Computed values

Compound  Case  Method  Remark  Result
amorphous oxide of In and Zn in the atomic ratio 1:1  Zn atom (bonded to 5 O; to 4 O without the defect; 2.64 Å from the defect) at interstitial H (charge +1; as a hydroxyl; nearest metals Zn at 2.5 Å, In at 2.6 Å, In at 2.6 Å, Zn at 2.6 Å and Zn at 2.9 Å)  LAK on r2SCAN geometries  such values missed their lab check; a learned potential made the glass; includes a lasting rearrangement of the glass  quadrupole coupling C_Q of ⁶⁷Zn 15.0 MHz
surface reaction SiICH2CHCH2_ads → CH2CHCH2_ads + SiI_ads on CoSi2(111), Si termination  -  harmonic transition-state theory on rev-vdW-DF2  this method missed its lab check on barriers  log10 of the forward rate constant in s⁻¹ (200 °C) 0.9; log10 of the forward rate constant in s⁻¹ (300 °C) 3.1; log10 of the forward rate constant in s⁻¹ (400 °C) 4.6; log10 of the backward rate constant in s⁻¹ (300 °C, per site at unit coverages) 3.4
gas-phase dissociative electron attachment e⁻ + GeMeI → GeI⁻ + CH3  -  ωB97M-V//ωB97X-D3(BJ)  not checked against measurements  thermochemical threshold energy at 0 K 1.17 eV
gaseous CH2=CHCN  name: acrylonitrile  ωB97X-D3(BJ)  -  Hirshfeld charge on the CH2 group 0.10 e; Hirshfeld charge on the CH group 0.05 e; Hirshfeld charge on the C atom that bears no H 0.08 e; Hirshfeld charge on the N atom -0.23 e
Si  Pt–Sn defect pair (Pt_Si–Sn_Si), spin magnetic moments of 0 and 1 μB in charge states 0 and -1, respectively  r2SCAN  the spin is unsure; such barriers missed their lab check, and real ones can be far lower  classical capture barrier from the configuration-coordinate curves (electron capture at charge 0) 0.02 eV; Marcus capture barrier (electron capture at charge 0) 0.02 eV; Marcus capture barrier (hole capture at charge -1) 1.21 eV
amorphous HfO2 between TaN(001) electrodes  N atom (bonded to 5 Ta at 2.22 to 2.45 Å and 1 Hf at 2.36 Å; in the electrode's outer plane) in a stack  PBEsol ΔSCF on r2SCAN geometries  atoms' shifts narrowly missed their lab check; one small model of the interface  core-level N 1s binding energy (from the Fermi level, calibrated to one measured line) 397.79 eV; core-level N 1s binding-energy shift (relative to the mean line inside the electrode) -0.38 eV; initial-state part of the N 1s shift (relative to the mean line inside the electrode) -0.37 eV; final-state (screening) part of the N 1s shift (relative to the mean line inside the electrode) -0.01 eV
perovskite SrHfO3 supercell of 8 formula units with 1 Hf replaced by Mg and 1 O removed  minimum-energy configuration among those sampled, fully optimized, P1 symmetry, a ≤ b ≤ c in pseudocubic notation  r2SCAN+rVV10  not checked against measurements; includes local shifts around the defects  mean polar displacement of Hf along a 0.036 Å; mean polar displacement of Hf along b 0.013 Å; mean polar displacement of Hf along c 0.006 Å; ionic polarization from formal charges 4.3 μC/cm²
gaseous N,N'-dimethyl-2,4-pentanediimine (enamine) (Hnacnac)  C atom (bonded to 3 H and C; C-C 1.51 Å), free molecule  HSE06 ΔSCF on r2SCAN+rVV10 geometries  -  core-level C 1s binding energy (from the vacuum level, calibrated to one measured line) 290.30 eV; core-level C 1s binding-energy shift (relative to C bonded to 4 H in gaseous CH4) -0.54 eV